Simulation summary

Compound  Space group  Functional  Result
double perovskite Ba2ZnMoO6  -  DD-RSH-CAM with spin-orbit coupling  offset of the lowest direct gap above the band gap calculated with DD-RSH-CAM 0.06 eV
K2TbCl5 (potassium terbium chloride)  Pnma, orthorhombic  HSE06 hybrid DFT  highest zone-centre vibrational wavenumber from HSE06, excluding the LO shift 255 cm⁻¹; HSE06 Raman efficiency of the most intense line above 50 cm⁻¹ 31.4 10⁻⁹ per cm and steradian; HSE06 Raman efficiency summed over all non-longitudinal modes above 50 cm⁻¹ 97.3 10⁻⁹ per cm and steradian; area of the dominant Raman line normalised to that of the whole spectrum, from the HSE06 hybrid functional 32 %; wavenumber of the most intense Raman band calculated with HSE06 238 cm⁻¹
MgBe2Se3 (magnesium beryllium selenide)  Cmc21, orthorhombic  r2SCAN+rVV10  net magnetic moment μ 0.00 μB per atom
Sr3In2Ge  Cmcm  r2SCAN+rVV10  formation energy per atom -0.62 eV/atom